Computed values

[PBE] Fe2P-type Ni2P, neutral phosphorus-on-nickel antisite defect (11-fold site), 27-atom supercell: average DOS within approximately ±0.4 eV of the Fermi level = 0.526 states/eV per atom
[PBEsol] scandium gallium antimonide ScGaSb2 (R-3m, #166): average DOS within approximately ±0.4 eV of the Fermi level = 0.634 states/eV per atom